Neutral interstitial boron in intermetallic RuIr6Ga [P4/mmm] (32-atom cell, chemical potentials of the pure elements) was studied in r²SCAN (remark: doubtful), where its E_f equals 0.3 eV.
A neutral aluminum vacancy in copper aluminum selenide (CuAlSe2) [P42/m] (32-atom cell, chemical potentials of the pure elements) was studied in HSE (remark: doubtful: it includes the strain energy of another functional's geometry), where its E_f equals 5.2 eV.
Within r2SCAN+D3(BJ), a neutral iodine antisite on the vanadium site in a sheet of magnesium vanadium iodide (MgVI4) (36-atom cell, chemical potentials of the pure elements) (remark: doubtful: it includes the strain energy of another functional's geometry) is found to have an E_f of 4.0 eV.
A neutral La interstitial in La3Pd [Cmcm] (24-atom cell, Pd-rich) was studied in GGA-PBEsol, where its E_f equals 2.2 eV.